Calculated properties

formula & case & method & remark & no. of free carriers per dopant (host conduction or valence band) & calculated energy gap between the highest occupied and lowest unoccupied bands of the doped cell on the k-point mesh [eV] \\
\hline
In2O3 (Ia-3) with Sc on 6.25% of the In sites (1.9×10²¹ cm⁻³) & periodic array of neutral dopants, site beside 6 O, at the undoped r2SCAN lattice, site symmetry 2, no spin-orbit coupling & HSE06 on r2SCAN geometries & not checked against measurements; another form is close in energy, and other methods may prefer it & 0.00 & 2.743 \\